First-principles data

Calculations on Al2 B1 Ga1 N4 (space group I-42m) (+1.6% biaxial strain in the (100) plane, other dimensions held) with DFT (PBEsol) yield a hole mass (harmonic mean over directions) of 0.573 m_e, an energy relative to the unstrained cell of 7.085 meV/atom and a mean in-plane stress, positive in tension of 7.795 GPa. With mBJ, we obtain for Al1 N1 (+2% uniaxial strain along [11-20]) a hole mass (harmonic mean over directions) of 0.744 m_e. With DFT (PBEsol), we obtain for cubic SrF2 (remark: doubtful) a hole mass (harmonic mean over directions) of 2.115 m_e. With revPBE, we obtain for rock-salt BaTe (+1% biaxial strain in the (001) plane) a hole mass (harmonic mean over directions) of 0.293 m_e. Calculations on Al1 Cu2 In1 Te4 (space group I-4) with DFT (PBEsol) yield a hole mass (harmonic mean over directions) of 0.147 m_e, a shear modulus (Hill average) of 22.90 GPa, a Young's modulus (Hill average) of 60.21 GPa, a highest zone-centre vibration of the computed cell of 297.1 cm⁻¹, an energy of mixing from CuInTe2 and CuAlTe2 in the I-42d structure of 2.520 meV/atom and a Poisson's ratio (Hill average) of 0.314. With DFT-LDA, we obtain for Li1 S2 Y1 (space group R-3m) (on the lattice of LiYSe2) a hole mass (harmonic mean over directions) of 0.855 m_e. Calculations on Ruddlesden-Popper Sr2TiO4 (-1% biaxial strain in the (001) plane) with r2SCAN meta-GGA yield a hole mass (harmonic mean over directions) of 1.467 m_e, an energy relative to the unstrained cell of 2.674 meV/atom and a mean in-plane stress, positive in tension of -2.930 GPa. With GLLB-SC, we obtain for Ge2 S1 Te1 (space group R3m) (+1% biaxial strain in the (0001) plane) a hole mass (harmonic mean over directions) of 0.154 m_e. Calculations on In1 P1 (-1.5% uniaxial strain along [001]) with DFT (PBEsol) yield a hole mass (harmonic mean over directions) of 0.107 m_e, a shear modulus (Hill average) of 32.21 GPa, a Young's modulus (Hill average) of 83.50 GPa, an energy relative to the unstrained cell of 1.060 meV/atom and a uniaxial stress, positive in tension of -0.853 GPa. In the lab, unstrained In1 P1 (F-43m) shows a hole mass of 0.56 m_e (300 K), a shear modulus of 33 GPa and a Young's modulus of 89 GPa. Calculations on zinc-blende BP (space group F-43m) (+1.5% biaxial strain in the (110) plane) with GFN1-xTB (tight binding) yield a hole mass (harmonic mean over directions) of 0.234 m_e, an energy relative to the unstrained cell of 6.557 meV/atom and a mean in-plane stress, positive in tension of 5.700 GPa. Calculations on cubic BN (-1.2% uniaxial strain along [110]) with TPSS yield a hole mass (harmonic mean over directions) of 0.541 m_e, an energy relative to the unstrained cell of 2.530 meV/atom and a uniaxial stress, positive in tension of -11.02 GPa. With DFT-LDA, we obtain for ScGaN2 (space group R-3m) a hole mass (harmonic mean over directions) of 0.651 m_e. With r2SCAN meta-GGA, we obtain for cubic CaF2 (at 2 GPa) a hole mass (harmonic mean over directions) of 1.945 m_e. Calculations on NaInO2 (space group R-3m) (-2.25% uniaxial strain along [0001]) with PBE+D3(BJ) (remark: doubtful) yield a hole mass (harmonic mean over directions) of 1.528 m_e. With PBE+D3, we obtain for delafossite AgInO2 (remark: doubtful) a hole mass (harmonic mean over directions) of 0.984 m_e. With DFT (PBE), we obtain for Ga2AlN3 (space group I-4m2) a hole mass (harmonic mean over directions) of 0.470 m_e.